Calculated properties

r²SCAN+rVV10 predicts that Er-doped monoclinic Hf₀.₅Zr₀.₅O₂ (P21/c) with Er on 6.25% of cation sites and charge-compensating vacancies on 1.56% of O sites (lattice-matched to the polar phase's (001) plane under +2% biaxial strain, own minimum-energy orientation, cation disorder from a single Hf₁₅Zr₁₅Er₂O₆₃ SQS) has a mean Bader charge of Er of 2.21 e, a mean Bader charge of Hf of 2.72 e, a mean Bader charge of Zr of 2.68 e and a mean Bader charge of O of -1.36 e. r²SCAN+rVV10 predicts that erbium-doped tetragonal ZrO₂ (space group P42/nmc) with Er on 6.25% of its cation sites and compensating vacancies on 1.56% of its O sites (lattice-matched to the polar phase's (001) plane under 0% biaxial strain, own minimum-energy orientation, cation disorder from a single Zr₃₀Er₂O₆₃ SQS) has a mean Bader charge of Er of 2.23 e, a mean Bader charge of Zr of 2.69 e and a mean Bader charge of O of -1.35 e. r²SCAN+rVV10 predicts that erbium-doped tetragonal ZrO₂ (space group P42/nmc) with Er on 6.25% of its cation sites and compensating vacancies on 1.56% of its O sites (fully relaxed, single Zr₃₀Er₂O₆₃ SQS) has a mean Bader charge of Er of 2.23 e, a mean Bader charge of Zr of 2.69 e and a mean Bader charge of O of -1.35 e. r²SCAN+rVV10 predicts that erbium-doped tetragonal HfO₂ (space group P42/nmc) with Er on 6.25% of its cation sites and compensating vacancies on 1.56% of its O sites (fully relaxed, single Hf₃₀Er₂O₆₃ SQS) has a mean Bader charge of Er of 2.23 e, a mean Bader charge of Hf of 2.74 e and a mean Bader charge of O of -1.37 e.